First-principles data

When the elementary step *Zn(C₂H₅)₂F + *MoOF₃ → *MoO(C₂H₅)F₃ + *Zn(C₂H₅)F on the Mo(110) surface is calculated with optB88-vdW//rev-vdW-DF2 (remark: the same calculation in rev-vdW-DF2 missed its lab check; a bond is so stretched that an adsorbate may be little more than its pieces; the barrier may be far too high, as the path may not begin at the reactant's lowest pose; only an estimate, as no saddle converged), the ΔE‡ from the separately adsorbed reactants is 1.29 eV. When interstitial hydrogen in amorphous indium gallium zinc oxide (In:Ga:Zn = 1:1:2) (S8 (162-atom structural model)) is calculated with r2SCAN (remark: a learned potential made the glass; the activation energy is too high, to judge by measurements), the effective long-range hopping barrier with the deepest site as energy zero, charge +1 is 1.07 eV. We ran r2SCAN on the monoclinic P21/c phase of ZrO₂ with 1.56% of the O atoms removed for charge compensation and 6.25% of the cations replaced by La, layer by layer, in adjacent cation planes normal to the b axis of the ferroelectric phase (Zr₃₀La₂O₆₃ supercell, cell shape and volume relaxed to zero stress) (remark: not checked against measurements) and found that its energy difference from the polar Pca2_1 phase, E − E(Pca2_1) is -27.5 meV per formula unit. When a substrate-free ZrO₂ film 7 cation layers thick, cut parallel to the (110) plane of the monoclinic P21/c crystal (zero adsorbate coverage) is calculated with r²SCAN+rVV10 (remark: not checked against measurements), the mean cation Bader charge QB in cation layer 7 from the higher-vacuum-level side is 2.60 e. When the gas-phase reaction SiI3OCH3 → SiHI3 + HCHO is calculated with RPBE//PBE0-D3(BJ) (remark: the same calculation in ωB97M-V missed its lab check on main-group barriers), the enthalpy of activation at 298 K for a single step is 286.4 kJ/mol. When a Xe atom (no bond to the surface) of reacted XeF2 (split into Xe (with no bond to the surface) and 2 × F (on Si)) on H–Si(110) (one Si–H bond per top-layer atom) (coverage 0.80 × 10¹⁴ cm⁻²) is calculated with r²SCAN+rVV10 (remark: other products may be lower), the Δz above the uppermost heavy atom of the adsorbate-free surface is 4.0 angstrom. We ran PBEsol (partly with r²SCAN force constants) + T-matrix and Boltzmann transport on a copper interstitial defect (Cuᵢ) in zinc blende aluminum monophosphide (charge state +1, free-carrier scattering neglected, defect concentration 1 × 10²⁰ cm⁻³) (remark: the same calculation in r2SCAN missed its lab check on dopants that give free carriers; the defect's scattering is probably a little low) and found that its κph at T = 200 K is 55.9 W m-1 K-1, its κph at T = 400 K is 30.4 W m-1 K-1 and its κph at T = 600 K is 21.2 W m-1 K-1. When the reactant complex of the gas-phase oxidative addition PtCl2(CO) + HI → PtHCl2I(CO) (singlet) is calculated with r²SCAN-D4//ωB97X-D3(BJ) (remark: not checked against measurements), the ΔH(298 K) relative to separated reactants is -87.1 kJ/mol. We ran DD-PBE0 on r²SCAN geometries on atomic Na incorporated interstitially in silicon-rich a-SiN:H ([H] = 13 at.%) (electron chemical potential at midgap) (remark: not checked against measurements; the glass is a bond-switching model) and found that its most stable charge state is 1 e. When a free-standing (100) film of 6 cation layers cut from tetragonal (P42/nmc) Hf0.5Zr0.5O2 (indexed on a 3.6 × 3.6 × 5.2 Å cell, Hf and Zr in alternate planes, bare) is calculated with r²SCAN+rVV10 (remark: not checked against measurements; the film left that phase as it relaxed, and what it became depends on the search; the k-mesh can miss a band edge), the ionisation energy (mean of both faces) is 6.01 eV, the mean electron affinity of the two faces is 1.97 eV and the computed energy gap (counting any surface states) is 4.0 eV. We ran scalar-relativistic r²SCAN on an isolated Mg⁰–Re⁰ atom pair (lowest-energy spin-unrestricted solution found) and found that its net number of unpaired electrons at 2.4 Å is 5 and its net number of unpaired electrons at 2.6 Å is 5. We ran ωB97M-V/SMD//B3LYP-D4 on H₃O⁺-assisted hydrolysis of the Hf–N bond of Hf(OH)₃-NHHf(OH)₃ (a model cluster for the oxidized hafnium nitride surface) in water (hydrolysis reaction, 3 additional explicit waters, etchant concentration 1 mol/L) (remark: this method missed its lab check; rough, as its top isn't a saddle; the metal has fewer neighbors than in many solids, so may react far more easily than its film; the metal may hold too few waters; ωB97M-V's barriers on metals are below measured ones; forms with a further bridge, which can be much lower, were left out) and found that its gas-phase electronic term ΔE‡_gas of the Gibbs energy of activation at 25 °C is 55.4 kJ/mol, its continuum solvation contribution to the Gibbs energy of activation at 25 °C is 19.1 kJ/mol, its ZPE correction to the activation free energy at 25 °C is -10.9 kJ/mol, its thermal correction to ΔH‡ at 25 °C (ZPE not included) is 0.8 kJ/mol and its entropic contribution (−TΔS‡) to the Gibbs free energy of activation at 25 °C is -3.6 kJ/mol. We ran r²SCAN+rVV10//PBE0-D3(BJ) on the gas-phase reaction Co(CO)3(NO) → Co(CO)3 + NO (remark: not checked against measurements) and found that its molar reaction enthalpy at 298 K is 266.0 kJ/mol. When TiO₂ (anatase, 8 f.u.) with Ga on 1 of the Ti sites and Cl on 1 of the O sites (lowest in energy of the arrangements tried, cell shape and volume relaxed, space group P1, parent anatase cell axes with a ≤ b) is calculated with LDA (remark: not checked against measurements), the cell length a is 3.671 angstrom, the unit cell parameter b is 4.146 angstrom, the length of lattice vector c is 9.319 angstrom, the volume per formula unit is 35.45 Å3 and the largest departure of a unit-cell angle from 90° is 0.2 degrees. When an O atom (bonded to 1 In and 3 Zn; 2.82 Å from the defect) at an O vacancy (charge 0; the missing O was bonded to 2 In and 2 Zn; nearest metals In at 1.7 Å, Zn at 2.3 Å, In at 2.5 Å, Zn at 2.6 Å and Zn at 3.1 Å) in amorphous In-Zn-O with In:Zn = 1:3 is calculated with HSE06 on r²SCAN geometries (remark: such values missed their lab check; a learned potential made the glass; it may ionize in a larger cell; includes a lasting rearrangement of the glass), the C_Q(¹⁷O) is 1.95 MHz. We ran PBE0-D3(BJ) on the gas-phase reaction PF2 → PF + F and found that its bond dissociation enthalpy at 298 K is 488.7 kJ/mol and its entropy of reaction, ΔS_rxn (T = 298 K, P = 1 bar) is 121 J/(mol K). When α-PbO2-type TiO2 with 4 Al for Ti and 2 O vacancies in 12 formula units (stress-free, lowest-energy arrangement identified) is calculated with HSE06 on r²SCAN+rVV10 geometries (remark: the same calculation in r2SCAN+rVV10 missed its lab check; the α-PbO2-type cell is probably only metastable; these methods wrongly put other TiO2 phases below rutile; the α-PbO2-type cell's phonons weren't tested), the E − E_rutile is -10.0 meV per formula unit. When thermal ALD of NiSi on Ni/Si-terminated NiSi(111) from Ni(acac)2, then SiH3Cl (doses: 10 Pa for 2 s then 100 Pa for 10 s, with 5 s purges, acac: acetylacetonate) is calculated with a mean-field microkinetic model on rev-vdW-DF2 (worse than guessing on published processes) (remark: this model missed its lab check; growth from the precursor alone may be false; the model has no sink for the precursor's carbon, so any that stays limits growth; some by-products' volatility is assumed; saturation is unsure, as dense layers rebuild the surface; no growth of NiSi, with solid SiO2 favoured; that may be false, as this functional puts deposition too far uphill), the net Ni loading per cycle at T = 100 °C is 0.00 atoms/nm² and the net Si loading per cycle at T = 100 °C is 0.00 atoms/nm². We ran r²SCAN+rVV10 on the reaction GeH4(g) → GeH3* + H* (dissociative adsorption) at the two atoms of one dimer (bare Ge and bare Ge) on 2×1-reconstructed clean Si(001) (lateral cell area of 2.36 nm²) (remark: this method missed its lab check on barriers) and found that its activation barrier relative to the adsorbed state is 0.60 eV, its ETS relative to separated reactants is 0.15 eV, its activation energy of the reverse reaction is 1.93 eV and its overall reaction barrier, maximum energy rise from any state to a subsequent state is 0.60 eV. We ran HSE06-D3(BJ)//r²SCAN+rVV10 on the reaction BuSH → SBu* + H* (by S-H scission; BuSH = butanethiol) on amorphous TiO₂ surface bearing 4.1 OH groups per nm² (slab cell with a surface area of 1.46 nm²) (remark: not checked against measurements; one patch of a glass that a learned potential made; the product is barely a minimum) and found that its reaction energy before product desorption, relative to the separated reactants is -0.89 eV. We ran r²SCAN+rVV10 on one NO molecule in methyl-terminated OSG (SiCOH) with Me/Si ≈ 0.67 (Si₂₇C₁₈O₄₅H₅₄ cell) (TS geometry at one supercell's bottleneck, centred 1.58 Å from the nearest atom of the empty host, with a closest O–H contact of 2.47 Å) (remark: the glass is a bond-switching model; the search can miss sites where the gas takes an electron or reacts) and found that its harmonic vibrational frequency of the guest's highest mode with the glass atoms frozen is 1980 cm-1, its harmonic vibrational frequency of the guest's 2nd highest mode with the glass atoms frozen is 150 cm-1, its 3rd highest harmonic frequency from the guest-only partial Hessian is 130 cm-1, its 4th highest harmonic frequency of the guest (host atoms fixed) is 100 cm-1 and its 5th highest harmonic frequency of the guest (host atoms fixed) is 90 cm-1. When MgCp2 adsorbed on hydroxylated wurtzite ZnO(10-10), with 3.0 terminal OH, 3.0 bridging OH and 3.0 H2O per nm² (coverage 0.75 per nm², intact) is calculated with rev-vdW-DF2//r²SCAN+rVV10 (remark: not checked against measurements; partly dissociated, with a bond stretched by over 18%; the gap nearly closes, so it's sensitive to the cell and method; a bond of the surface opens), the E_ads (negative for stable adsorption) is -1.09 eV. When the abstraction SiH₃N(CH₃)₂(g) + CH₃(g) → SiH₃N(CH₂)(CH₃)(g) + CH₄(g) is calculated with PBE0-D3(BJ)//ωB97X-D3(BJ) (remark: the same calculation in ωB97M-V missed its lab check on activation energies), the 298 K activation enthalpy for the doublet channel measured from the separated-reactant asymptote is 20.0 kJ/mol. When Mo self-diffusion along the coincidence interface of Mo(001) with TiN(001) (lattices matched 8:9 by surface cells, in-plane rotation 45°, TiN lattice strained to fit by -0.7% and -0.7%) is calculated with r2SCAN (remark: this method missed its lab check; an idealized interface), the energy required to form a Mo vacancy is 0.44 eV and the SIA formation energy of Mo is 1.94 eV.